Calculated properties

According to GGA-PBE, PdAuAl4 (R-3m) (at 5 GPa) has a lattice constant a of 4.176 Å, a lattice constant c of 20.60 Å, a density of 6.587 g/cm³, a mean distance to the nearest neighbour of 2.531 Å, a shortest distance from Al to its first shell of neighbours of 2.506 Å and a longest distance from Al to its first shell of neighbours of 2.949 Å.
At the PET-OMAD-S (machine-learned potential) level, Cd₅SeTe₄ (#160) shows a volume of 33 Å³ per atom.
At the GGA-PBEsol level, the bismuth phosphide BiP₆ (#12) (+1.5% [001] uniaxial strain) shows a density of states within about 0.2 eV of the Fermi level of 0.406 states/eV per atom, an energy relative to the unstrained cell of 0.522 meV/atom and a uniaxial stress, positive in tension of 0.583 GPa.
According to GGA-PBEsol, the hafnium zirconium titanium nitride HfZr₂TiN₄ (#25) ((001) plane strained biaxially by +1.5%) has a density of states within about 0.2 eV of the Fermi level of 0.362 states/eV per atom, an energy relative to the unstrained cell of 7.961 meV/atom and a mean in-plane stress, positive in tension of 7.671 GPa.